First-principles data

According to DFT (r2SCAN), Zn3HgSe4 (zinc mercury selenide) in Amm2, orthorhombic has a Zn–neighbour distance averaged over the 4 closest atoms of 2.475 Å.

According to hybrid DFT (HSE06), BeZnCd2SeTe3 in Amm2, orthorhombic has a Zn–neighbour distance averaged over the 4 closest atoms of 2.597 Å.

According to DFT (r2SCAN), Zn3CdP8 (zinc cadmium phosphide) in P1, triclinic has a Zn–neighbour distance averaged over the 4 closest atoms of 2.392 Å.

According to hybrid DFT (HSE06), Hg2Mg3ZnS6 in Cm has a Zn–neighbour distance averaged over the 4 closest atoms of 2.395 Å and a Mg–neighbour distance averaged over the 4 closest atoms of 2.461 Å.